DFT results

α-cristobalite SiO2(101) with 4.9 Q³ silanols/nm², O atom (in HMgO; bonded to H and Mg; accepting an H bond from O) of the adsorbed product of the step O-Mg(C5H5)* + H2O → O-Mg(OH)* + CpH (earlier: MgCp2 binds at O-H and loses Cp as CpH), θ = 0.61 nm⁻² | HSE06 ΔSCF on r²SCAN+rVV10 geometries (remark: its lab check passed, but had no case like this; the product may have lower forms) | O 1s BE (vs. E_vac of the adsorbate-free surface, one-point calibration to experiment): 536.91 eV | E_B(O 1s) − E_B(substrate O 1s): -1.04 eV
Si in place of one Co atom 0.9 Å below the Co/Si-terminated CoSi(100) surface, Si relaxes off the site | r²SCAN+rVV10 on rescaled rev-vdW-DF2 geometries (remark: the same calculation in rev-vdW-DF2 missed its lab check on pure metals; the slab may have a lower magnetic state; the clean slab may be magnetic) | E_sub (Si from Si(s), Co to FM Co(s)): 0.78 eV
amorphous HfO2, reaction Hf-O + CH3OH → Hf-OCH3 + H-O of one molecule with one Hf-O bond, mean over 2 typical bonds | r²SCAN+rVV10 (remark: barely checked against measurements; a learned potential made the glass; probably about 0.2 eV too low, to judge by coupled cluster on molecules; the search is unsure in glasses with a metal; many such bonds gave no path; the molecule may have easier ways to react; at some sites the attacked bond doesn't fully break; at some sites a higher saddle may lie on the way) | saddle-point energy (isolated molecule + pristine glass taken as zero): 3.76 eV
the aqueous reaction HF + SiH2(SiH3)2 → SiHF(SiH3)2 + H2, undissociated molecules at 1 mol/L in pure water, no explicit solvent | DLPNO-CCSD(T)/CBS//B3LYP-D4 plus ωB97M-V/SMD solvation (remark: checked against only a few measurements; the continuum hydrates HF too weakly) | Gibbs free energy of reaction at 25 °C: -70.8 kJ mol⁻¹
acac(ads) + NH3(ads) → Hacac(ads) + NH2(ads) on Mo(321), Hacac: acetylacetone (enol), acac: acetylacetonate | rev-vdW-DF2 | d(N–H) at the transition state for the bond being cleaved: 1.39 Å | d_TS(O-H), forming bond: 1.21 Å | ν‡ (magnitude of the imaginary frequency, fixed slab): 1189 cm-1 | q_ads(TS), net Bader charge: -1.77 e | ZPE difference between transition state and initial state: -0.12 eV
Ru(0001) (clean surface), dicobalt hexacarbonyl tert-butylacetylene adsorbed, 1.01 nm² surface unit cell | transition-state theory on r²SCAN+rVV10 (remark: the adsorbed molecule has a nearly broken bond) | Arrhenius parameter E_a of molecular desorption at 250 °C: 7.37 eV | log₁₀ of the Arrhenius prefactor for desorption of the intact molecule, in s⁻¹, at 250 °C: 23.2 | lg(k_des/s⁻¹), molecular desorption, T = 150 °C: -64.7 | lg(k_des/s⁻¹), molecular desorption, T = 250 °C: -47.8 | lg(k_des/s⁻¹), molecular desorption, T = 350 °C: -36.5 | lg(k_des/s⁻¹), molecular desorption, T = 450 °C: -28.3
gaseous InMe(iPr)⁺, singlet, cation of: isopropyl(methyl)indium | ωB97X-D3(BJ) | stockholder (Hirshfeld) charge on In: 0.89 e | total Hirshfeld charge of the methyl group: 0.00 e | Hirshfeld partial charge of the i-Pr group: 0.11 e
reaction Rh(cod)* + O* → Rh(cyclo[CH2CH2CHCHCH2CHCHCH])* + OH* on Rh(211), cod: 1,5-cyclooctadiene | harmonic transition-state theory on r²SCAN+rVV10//rev-vdW-DF2 (remark: the same calculation in rev-vdW-DF2 missed its lab check on barriers; the slab's lower magnetic state isn't used) | log10 of the forward rate constant in site⁻¹ s⁻¹ at 200 °C and unit coverages: 1.7 | log10 of the forward rate constant in site⁻¹ s⁻¹ at 300 °C and unit coverages: 3.7 | log10 of the forward rate constant in site⁻¹ s⁻¹ at 400 °C and unit coverages: 5.0 | log10(k_rev/s⁻¹) at 300 °C, per site at unit coverages: -0.1
F on O's site in amorphous In-Zn oxide (In:Zn = 1:1) | DFT (r2SCAN) (remark: a learned potential made the glass; not checked against measurements; some sites trap no further electrons; some of its traps are shallow in r2SCAN, and may ionise in a larger cell) | standard deviation among sites of the thermodynamic charge transition level (+1/-1): 0.56 eV
reaction TiCl3I⁺(g) → TiCl2I⁺(g) + Cl(g) | ωB97M-V//ωB97X-D3(BJ) (remark: not checked against measurements) | energy of dissociation at 0 K: 2.90 eV
the gas-phase ion-pair formation e⁻ + SnCl4(NH3) → SnCl4⁻ + NH3⁺ + e⁻ | PBE0-D3(BJ)//ωB97X-D3(BJ) (remark: not checked against measurements) | thermodynamic threshold (T = 0 K): 8.14 eV
electron-impact ion-pair formation from gas-phase CuCl(PH3) giving Cu(PH3)⁺ and Cl⁻ | B2GP-PLYP-D3(BJ)//ωB97X-D3(BJ) (remark: not checked against measurements) | thermodynamic threshold (T = 0 K): 7.30 eV
B-tantalum pentoxide, Mo substitutional on Ta | DFT (r2SCAN) | d_NN(Mo–O) at q = -3: 1.99 Å | distance of the Mo atom from the lattice site, charge -3: 0.25 Å
zinc- and titanium-codoped wurtzite Al0.67Sc0.33N, with 4.17% and 4.17% of cation sites occupied, respectively, zero stress, single Al28Sc16Ti2Zn2N48 SQS, monodomain state | DFT (r2SCAN) (remark: not checked against measurements) | elastic constant C11: 300 GPa | elastic constant C12: 147 GPa | elastic constant C13: 132 GPa | elastic constant C33: 199 GPa | elastic constant C44: 97 GPa
gas-phase reaction HfCl4 + SiH3OSiOSiH3 → Hf(SiCl(OSiH3)2)Cl3, second reactant: a molecular model of a twofold Si, which is a silylene; surface modeled: silica | transition-state theory with Eckart tunneling on PW6B95-D3(BJ)//ωB97X-D3(BJ) (remark: not checked against measurements; overstated, as the saddle lies below the reactants) | log10(k_∞/cm³ molecule⁻¹ s⁻¹) at 100 °C: -10.3 | log10(k_∞/cm³ molecule⁻¹ s⁻¹) at 200 °C: -11.3 | log10(k_∞/cm³ molecule⁻¹ s⁻¹) at 300 °C: -12.1 | log10(k_∞/cm³ molecule⁻¹ s⁻¹) at 400 °C: -12.6
a-In–Ga–Zn–O with cation ratio In:Ga:Zn = 2:1:2, Zn atom (bonded to 4 O; 3.62 Å from the defect) at an O vacancy holding two H (charge 0; as two H on metals; the missing O was bonded to 3 In and 1 Ga; nearest metals Ga at 1.9 Å, In at 2.3 Å, In at 2.6 Å, In at 2.6 Å and Ga at 3.3 Å) | DFT (r2SCAN) (remark: such values missed their lab check; a learned potential made the glass) | ⁶⁷Zn quadrupolar coupling constant C_Q: -27.1 MHz | quadrupolar asymmetry parameter η_Q: 0.83
HfI4 + CH3 → HfI3 + CH3I (abstraction, gas phase) | transition-state theory with Eckart tunneling on PW6B95-D3(BJ)//ωB97X-D3(BJ) (remark: not checked against measurements; in ωB97M-V at 300 °C it's limited by the products' separation, so only an upper bound; part of the path wasn't followed, so the barrier may be higher; strong spin-orbit coupling is left out) | log10(k_∞/cm³ molecule⁻¹ s⁻¹) at 100 °C: -24.5 | log10(k_∞/cm³ molecule⁻¹ s⁻¹) at 200 °C: -20.9 | log10(k_∞/cm³ molecule⁻¹ s⁻¹) at 300 °C: -18.7 | log10(k_∞/cm³ molecule⁻¹ s⁻¹) at 400 °C: -17.1
LuIr3B2 [P6/mmm], r2SCAN lattice parameters and atomic positions | r²SCAN + SOC + Boltzmann transport with a constant relaxation time (remark: the same calculation in r2SCAN missed its lab check on Hall coefficients for a constant mean free path; the mean Hall coefficient's sign depends on the scattering that is assumed; so anisotropic that a polycrystal's value can lie far from the mean) | low-field ordinary Hall constant at 295 K for a field applied along the a direction (positive if hole-like): 4.17 ×10⁻¹⁰ m³/C | ordinary Hall resistivity per unit field ρ_H/B at 295 K for weak B along c (negative for electron-like conduction): -0.578 ×10⁻¹⁰ m³/C | ordinary R_H at 295 K (low-field limit, directional average, negative if electron-like): 2.59 ×10⁻¹⁰ m³/C
bare Co(0001) slab, C atom (bonded to H and 2 C, and to Co of the surface; C-C 1.43 to 1.44 Å, C-surface Co 2.39 Å) of intact adsorbed aniline, θ = 1.19 nm⁻² | PBEsol ΔSCF on r²SCAN+rVV10 geometries (remark: its lab check passed, but had no case like this) | C 1s binding energy (referenced to the Fermi level, calibrated to one measured line): 284.84 eV
adsorbate-free W(110) surface, ordered monolayer of the phosphonic acid C18H39O3P (R-PO(OH)2 → RPO3* + H2, R = octadecyl), grafting density 3.54 molecules/nm², 1 per simulation cell | BEEF-vdW on rev-vdW-DF2 geometries (remark: not checked against measurements) | average reaction energy per adsorbate (uncoated surface and gas as reference, negative = favourable): -4.15 eV | bare-surface work function Φ_0: 5.06 eV
nitrogen substituting for oxygen in amorphous InGaZnO4 generated with a cooling rate of 3 K/ps, O site, defect-free cell: d(O–Ga) = 1.85 Å, d(O–Zn) = 1.97, 2.14 Å, d(O–In) = 2.21 Å | DFT (r2SCAN) (remark: a learned potential made the glass; not checked against measurements, and a related check on crystals missed; a single hole may be bound too weakly; one site in one model) | E_CBM - E(-/0): 0.62 eV | E(-/0) - E_VBM: 0.81 eV
gaseous ZrOI⁺, singlet, cation of: iodooxozirconium | ωB97X-D3(BJ) | harmonic frequency 1 of 3 (lowest to highest): 164 cm-1 | harmonic frequency 2 of 3 (lowest to highest): 297 cm-1 | harmonic frequency 3 of 3 (lowest to highest): 1072 cm-1
free-standing (011) slab of polar orthorhombic (Pca21) Hf0.5Zr0.5O2 with 8 cation layers, P ∥ c, alternating Hf/Zr planes, 4 H2O(ads)/37 Å² on each face | r²SCAN on r²SCAN+rVV10 geometries (remark: not checked against measurements; some molecules are loosely bound and turn easily; sensitive to the arrangement of H) | vacuum level difference between the polar faces (positive minus negative): -1.88 eV
disilicon dinitride oxide [Cmc21], Ti substitutional on Si, charge -2, spin 1, about C1 symmetry, nucleus: N with 2 Si at 1.64 Å and 1 Ti at 2.08 Å, 2.08 Å from the atom with the most spin | r²SCAN on HSE06 geometries (remark: this charge is never the stable one; the ground state is unsure; in a test radical the isotropic part was over 25% off the all-electron value) | a_iso(¹⁴N): -2.76 MHz | axial part b of the ¹⁴N hyperfine interaction (A∥ = a_iso + 2b): 0.24 MHz